Q: What does r²SCAN+rVV10 give for triclinic C14H20N2NiO8S2 (#2)?
A: The net magnetization is 0.04 μB/atom.

Task: estimate the r2SCAN result for hexagonal FrCr3Se3 (#176).
Answer: net magnetization 0.00 μB/atom